Computed values

Formula, Space group, Functional, Result
HfZnAl2, "P4/mmm, #123", r²SCAN, energy of formation -0.42 eV/atom
K2ScReO6, "Fm-3m, #225", r²SCAN, electronic permittivity by r2SCAN 5.07
Pb2ZnWO6, R3, r²SCAN, net moment 0.00 μB/atom
LiBi, "Pnma, #62", r²SCAN+rVV10, highest plasma frequency of any direction 8.69 eV; difference between the highest and the lowest plasma frequency 6.25 eV